Computed values

MgAgVO4 (No. 82) was studied in DFT-PBEsol, where its electron effective mass equals 1.28 electron masses. Within DFT-PBEsol, Ag2Au2SnPbO4 (No. 5) is found to have an electron effective mass of 0.41 electron masses. Within HSE03, Al4PAsSb2 (No. 38) is found to have an electron effective mass of 0.21 electron masses. Al2Ga3BP6 (No. 25) was studied in vdW-DF2, where its electron effective mass equals 0.41 electron masses. HgZn3SSe3 (No. 8) was studied in DFT-PBEsol, where its electron effective mass equals 0.06 electron masses. Within DFT-PBEsol, RbAsCl3F (No. 1) (remark: doubtful) is found to have an electron effective mass of 2.07 electron masses. Ti4Pt4PbSi3 (No. 121) was studied in DFT-PBEsol, where its electron effective mass equals 0.60 electron masses. CdSiF6 (Fm-3m) was studied in DFT-PBEsol, where its electron effective mass equals 0.55 electron masses. MgCd2F6 (P-31m) was studied in DFT (LDA), where its electron effective mass equals 0.46 electron masses. Ca2AlTaO6 (No. 148) was studied in r2SCAN+D3(BJ)-ATM, where its electron effective mass equals 1.31 electron masses. Within DFT-PBEsol, LiAlSe2O8 (No. 12) is found to have an electron effective mass of 0.58 electron masses. Na2CuPS4 (I-4) was studied in DFT-r2SCAN, where its electron effective mass equals 1.72 electron masses. Within MS-PBEl, BaPBiO6 (P312) is found to have an electron effective mass of 0.50 electron masses. Within DFT-r2SCAN, Sr4Sb2O (No. 107) is found to have an electron effective mass of 0.24 electron masses. Within DFT-r2SCAN, YAgS2 (No. 113) is found to have an electron effective mass of 0.48 electron masses. Within rev-vdW-DF2, stannite-type Ag2ZnGeS4 is found to have an electron effective mass of 0.09 electron masses.